DFT results

Ga1 N1, Ga-As pair (Gaᵢ–As_N), charge +1
functional: r2SCAN meta-GGA
remark: such values missed their lab check, which had only other elements
initial-state Ga 2p binding-energy shift from the perfect crystal (one atom 1.2 Å from the defect's centre): 0.97 eV
initial-state Ga 2p binding-energy shift from the perfect crystal (mean over 2 atoms 2.2 Å from the defect's centre): 0.59 eV
initial-state Ga 2p binding-energy shift from the perfect crystal (one atom 2.7 Å from the defect's centre): 0.57 eV
initial-state Ga 2p binding-energy shift from the perfect crystal (one atom 2.8 Å from the defect's centre): 1.01 eV
initial-state Ga 2p binding-energy shift from the perfect crystal (one atom 3.3 Å from the defect's centre): 0.44 eV
initial-state Ga 2p binding-energy shift from the perfect crystal (one atom 3.5 Å from the defect's centre): 0.68 eV